DFT results

We ran r2SCAN linear response on triclinic Li₇W₅O₁₆ [P1] and found that its linear-response Curie–Weiss temperature ΘCW is -15 K.